Calculated properties

## hydroxylated monoclinic ZrO2(001) surface (7.5 bridging OH/nm²), surface Zr atom (bonded to 6 O, and to O of the adsorbate; 1.1 Å below the adsorbate-free surface's top heavy atom) beside the adsorbed product of the step O-Hf(NEtMe)3* + H2O → O-Hf(NEtMe)2(OH)* + HNEtMe (earlier: Hf(NEtMe)4 binds at O-H and loses NEtMe as HNEtMe), 0.93 nm⁻² coverage
r²SCAN ΔSCF on r²SCAN+rVV10 geometries results
remark: its lab check passed, but had no case like this; its calibration, in a metal, may not carry over; the product may have lower forms; less sure for a transition metal in a compound
binding energy Eb of the zirconium 3d5/2 level with respect to the vacuum level of the surface without adsorbates (calibrated to one measured line): 186.53 eV